First-principles data

| formula | symmetry | system | method | largest local magnetic moment (spin contribution) [μ_B] | uniaxial stress (+ tensile, − compressive) [GPa] |
|---|---|---|---|---|---|
| Ba3NiO4 | R-3c | +2.4% uniaxial strain along [11-20], other dimensions held | r2SCAN | 1.380 | 3.060 |